DFT results

## Li2CoTiO4 in P-1, no. 2
rigid-ion Morse (force field) results
bulk modulus K: 132 GPa

## t-Se
PBE results
bulk modulus K: 10 GPa
expt.: bulk modulus 9.1 GPa (hexagonal, 298 K)

## Be4SeS3 in P-43m
PET-OMat-S (machine-learned potential) results
bulk modulus K: 88 GPa

## GeSi5 in P3m1, no. 156
PBEsol results
bulk modulus K: 90 GPa

## YIn2N3 in P-3m1, no. 164, in the YSc2N3 lattice
r2SCAN results
bulk modulus K: 234 GPa

## Zr5AlSiC3 in R3m, no. 160
SevenNet-l3i5 (machine-learned potential) results
bulk modulus K: 144 GPa

## Hf2WCrN2 in P4mm, no. 99
PET-OMat-S (machine-learned potential) results
bulk modulus K: 256 GPa

## CdZn3S2Se2 in P3m1
PET-OMAD-S (machine-learned potential) results
bulk modulus K: 64 GPa

## Pb2ZrTiO6 in Pmm2
MACE-MPA-0 (machine-learned potential) results
bulk modulus K: 64 GPa
expt.: PbZr0.5Ti0.5O3 (alloy): bulk modulus 76 GPa (ceramic, sample possibly porous)

## YSc7N8 in P4/mmm, no. 123
PET-OMat-S (machine-learned potential) results
bulk modulus K: 186 GPa

## ScInO3 in R32, no. 155
SevenNet-l3i5 (machine-learned potential) results
bulk modulus K: 163 GPa

## Y2Sc3N5 in C2/m, no. 12
PET-OMAD-S (machine-learned potential) results
bulk modulus K: 177 GPa

## YScInN3 in Cmcm, no. 63
SevenNet-0+D3(BJ) (machine-learned potential) results
bulk modulus K: 180 GPa

## ordered Sc0.875Al0.125N in C2/m, no. 12
PET-OMat-S (machine-learned potential) results
bulk modulus K: 196 GPa

## ordered Sn0.125Ge0.125Si0.75 in R3m, no. 160
r2SCAN results
bulk modulus K: 84 GPa

## ZnO in Fm-3m, on the lattice of NiO
LDA results
bulk modulus K: 359 GPa
expt.: unstrained ZnO (hexagonal, P63mc): bulk modulus 143 GPa (293 K, polycrystal average from single-crystal data)